Cs2CuNbS4 [Fddd]
functional: r2SCAN+rVV10
quadrupole coupling size (Cu): 7.49 MHz
highest NQR line (Cu): 3.84 MHz
field gradient Vzz (Nb): -4.91 ×10²¹ V/m²
field gradient's asymmetry (Nb): 0.32
quadrupole coupling size (Nb): 38.0 MHz
highest NQR line (Nb): 6.28 MHz

Cs2LiScAt6 [Fm-3m]
functional: r2SCAN+rVV10 shifted to the HSE06 gap
onset of direct absorption at 10 per μm: 3.19 eV
direct absorption at 589 nm: 0.00 per μm
efficiency of an ideal solar cell 0.5 μm thick by direct absorption: 5.5 %

Ba2PdP [P21/m]
functional: r2SCAN+rVV10
colour CIELAB (L*): 66
colour CIELAB (a*): 5
colour CIELAB (b*): -1
colour CIELAB (C*): 5

Pt3In5Sn [C2/c]
functional: r2SCAN
states at the Fermi level: 0.34 per eV per atom

LaPtSn2 [Cmcm]
functional: r2SCAN
interband ε2 (0.5 eV): 39
interband ε2 (0.75 eV): 22
interband ε2 (1 eV): 18
interband ε2 (1.25 eV): 20
interband ε2 (1.5 eV): 21
interband ε2 (2 eV): 17

TiNi12Al3 [P4/mmm]
functional: r2SCAN
magnetisation: 0.16 T
spin polarisation at Fermi level: -71 %

YMg4Rh5 [P4/mmm]
functional: r2SCAN
electrons per atom (filled shells, Y 4d): 2.1
band centre from the Fermi level (filled shells, Y 4d): -2.44 eV
electrons per atom (filled shells, Rh 4d): 8.7
band centre from the Fermi level (filled shells, Rh 4d): -1.87 eV

Ca2NiPt2 [Immm]
functional: r2SCAN
absorption of a small sphere in water (400 to 700 nm): 18 μm²/μm³
absorption of a small sphere in water (700 to 1350 nm): 6.4 μm²/μm³